Simulation summary

GGA-PBEsol run on β-Si3N4(0001) with NH2 and NH coverages of 6.0 and 6.0 nm⁻², band of the C-C stretch of CH bonded to two C and Ru (mixed with the bend of CH bonded to two C and Ru; 2 modes per cell) at the reacting site after the step N-H* + Ru(EtCp)(dmpd) → N-Ru(EtCp)* + Hdmpd (dmpd = 2,4-dimethylpentadienyl), supercell cross-section 1.5 nm² (remark: such values missed their lab check in r2SCAN+rVV10; the product may have lower forms) finished: harmonic vibrational frequency (intensity-weighted average) = 1357 cm-1
LDA on r2SCAN+rVV10 geometries run on ferroelectric Pca2_1 Hf0.5Zr0.5O2(001) film sandwiched between Ta(110) electrodes under short-circuit conditions, 8 cation layers thick, ordered alloy, bcc Ta strained to match the film, abrupt interfaces, single domain, polarization referenced to cubic fluorite (remark: the same calculation in r2SCAN+rVV10 missed its lab check; includes any change in the interface's bonding) finished: change in electron Schottky barrier height on polarization reversal (P away from minus toward the electrode) = -0.54 eV